Calculated properties

intermetallic IrZn3 in #139
functional: DFT-r2SCAN
σ_abs/V for a small spherical nanoparticle in water at λ = 400–700 nm: 20 μm²/μm³
σ_abs/V for a small spherical nanoparticle in water at λ = 700–1350 nm: 5.5 μm²/μm³